Task: estimate the DFT (PBE) result for MoC on a 1.8 nm/0.4 nm HfO$_2$/SiO$_2$ gate dielectric (3 O-plane N, 4 contact-plane Re).
Answer: work of separation 5.80 J/m^2

Q: What does DFT (PBE) give for the WC–HfO$_2$–SiO$_2$ trilayer (HfO$_2$ thickness 2.3 nm, SiO$_2$ thickness 0.5 nm, cap-plane Y count 1, O-plane C count 3)?
A: The work of separation is 7.06 J/m^2.

Q: What does DFT (PBEsol) give for the ZrN/HfO$_2$/SiO$_2$ heterostructure (t_HfO$_2$ = 1.8 nm, t_SiO$_2$ = 0.7 nm) whose cap plane contains 1 Zr, oxygen plane 3 N, contact plane 2 Hf plus 2 Sc, and second plane 2 C?
A: The work of separation is 7.37 J/m^2.

Task: estimate the DFT (PBE) result for the NbN/1.4 nm HfO$_2$/0.8 nm SiO$_2$ gate stack with 1 Sc in the cap plane, 3 N in the oxygen plane, 4 W in the contact plane and 4 C in the second plane.
Answer: work of separation 7.18 J/m^2

Q: What does DFT (PBE) give for Cu Σ5(310) with B and Ti?
A: The work of separation is 3.21 J/m^2, the solute segregation energy is -1.26 eV per solute, the embrittling potency of the solute is -0.538 eV per solute and the ΔE$_{seg}$ of the most weakly bound solute is -1.19 eV.

Task: estimate the DFT (PBE) result for the Ir Σ5(210) grain boundary co-doped with B and Hf.
Answer: work of separation 4.77 J/m^2, solute segregation energy -1.56 eV per solute, embrittling potency of the solute -0.146 eV per solute and ΔE$_{seg}$ of the most weakly bound solute -1.66 eV

Task: estimate the PBEsol rigid separation result for HfN on 2.2 nm HfO2 and 0.5 nm SiO2, oxygen plane with 1 C and 2 N.
Answer: work of separation 8.38 J/m^2

Q: What does DFT (PBEsol) give for the high-k/metal gate stack of TiN, 2.75 nm HfO$_2$ and 0.4 nm interfacial SiO$_2$ with 2 Al at the cap plane, 3 atom(s) missing from the O plane and 4 missing from the contact plane?
A: The work of separation is 7.69 J/m^2.

Task: estimate the DFT (PBEsol) result for Al/GaP(110).
Answer: work of separation 2.07 J/m^2 and Schottky barrier pinning factor (S) 0.083

Q: What does PBE give for the Cu Σ5(210) STGB with Ag segregation?
A: The work of separation is 2.21 J/m^2, the solute segregation energy is -0.535 eV per solute, the embrittling potency of the solute is 0.169 eV per solute and the ΔE$_{seg}$ of the most weakly bound solute is -0.535 eV.

Task: estimate the DFT (PBEsol) result for the Hf$_3$Si$_5$/Si interface with 1/3 ML Al in plane 2 and a doping concentration of 3 × 10²⁰ cm⁻³.
Answer: work of separation 2.62 J/m^2

Q: What does PBEsol rigid separation give for TiC on a 2.5 nm/0.7 nm HfO$_2$/SiO$_2$ gate dielectric (3 O-plane N, 4 contact-plane Al)?
A: The work of separation is 6.13 J/m^2.